Simulation summary

Calculations on Pd on Zr's site in monoclinic ZrO2 (P21/c) (charge +2, spin 1, about C1 symmetry, nucleus: Pd with 6 O at 1.94 to 2.10 Å, part of the defect, 1.99 Å from the atom with the most spin) with HSE06 (remark: transition-metal guests' couplings missed their lab check; a lower, rearranged state exists; the orbital term is left out, and may be large) yield a dipolar ¹⁰⁵Pd hyperfine coupling constant T (A∥ = A_iso + 2T) of 2.07 MHz.